{"formula": "C1 Mo1 V1", "sg": "I-4m2", "xc": "GGA-PBEsol", "bulk modulus [GPa]": 231}
{"formula": "hcp Ru", "sg": "P63/mmc", "case": "at 1.5 GPa", "xc": "PET-OMAD-S (machine-learned potential)", "bulk modulus [GPa]": 332, "measured": "Ru (hcp, P63/mmc) at ambient pressure: bulk modulus = 320.8 GPa"}
{"formula": "WRuSi", "sg": "F-43m", "xc": "PET-OMAD-S (machine-learned potential)", "bulk modulus [GPa]": 235}
{"formula": "N2 Nb1 Ti1", "sg": "P4/nmm", "xc": "PET-MAD-S 1.6 (machine-learned potential)", "bulk modulus [GPa]": 279}